## AuLiS₂ (P1̄)
r2SCAN meta-GGA results
density: 5.74 g/cm³
energy relative to the most stable decomposition products: 91 meV atom⁻¹
cohesive energy (E_coh): 3.27 eV atom⁻¹

## RuTiMn₂O₆ (P1̄)
r²SCAN+U results
density: 5.41 g/cm³
electronic density of states at the Fermi level N(E_F): 0.103 per eV per atom

## LiFeS2 (P1)
r²SCAN+rVV10 results
density: 2.68 g/cm³
energy relative to the most stable decomposition products: 48 meV atom⁻¹
cohesive energy (E_coh): 4.06 eV atom⁻¹

## IrB (P6̄m2)
GGA-PBE results
density: 15.46 g/cm³
energy relative to the most stable decomposition products: 25 meV atom⁻¹
cohesive energy (E_coh): 6.98 eV atom⁻¹
electronic density of states at the Fermi level N(E_F): 0.44 per eV per atom